DFT results

compound  symmetry  case  method  remark  result  experiment
orthorhombic AsGePZn  No. 24  -  PBEsol  -  ΔEf -0.16 eV/atom  -
hexagonal diamond (C)  -  (0001) slab, 6.2-Å-thick slab passivated with hydrogen  LAK  -  EA 0.63 eV  -
(0001) corundum-type In₂O₃ surface  No. 167  4.8-Å-thick slab  PBE+D3(BJ)  -  EA 4.29 eV  In2O3 (Ia-3): electron affinity 4.5 eV
monoclinic NbO₈TaY₂  No. 5  neutral O interstitial, 24-atom host supercell  HSE03  -  theoretical maximum gap around the Fermi energy 4.536 eV; theoretical HOMO-LUMO gap 4.536 eV  -
Ba4HgCdSn2  R-3m  -  r²SCAN+rVV10  doubtful  G_Hill 13.82 GPa; Young's modulus (Voigt–Reuss–Hill average) 35.69 GPa; C11 51.99 GPa; C12 19.12 GPa; C13 14.21 GPa; C33 57.54 GPa  -
(100) orthorhombic Al₃CoRu₂ surface  No. 65  8.3-Å-thick slab  PBE  doubtful: it includes the strain energy of another functional's geometry  surface energy σ 2.24 J/m^2  -
rhombohedral MoTa₂W₂  No. 160  -  PBEsol  -  lattice parameter along the a axis 4.518 Å; c lattice constant 13.79 Å  -
(110) zinc-blende CdSe surface  No. 216  6.5-Å-thick slab  PBEsol  -  surface energy σ 0.37 J/m^2  -
rhombohedral AlCInTe  No. 160  neutral Te monovacancy, 28-atom host supercell, chemical potentials taken from the elemental phases  vdW-DF2  doubtful: it includes the strain energy of another functional's geometry  E_f -2.75 eV  -
(010) monoclinic NbO₄Y surface  No. 13  10.8-Å-thick slab  PBE  doubtful: it includes the strain energy of another functional's geometry  surface energy σ 1.17 J/m^2  -
TaSi2  P3212  Al substituting for Si, 1 in 18  r2SCAN  -  substitution energy 0.03 eV  -
(100) orthorhombic Al₅As₄P surface  No. 44  8.0-Å-thick slab  PET-OMat-S (machine-learned potential)  -  surface energy σ 0.73 J/m^2  -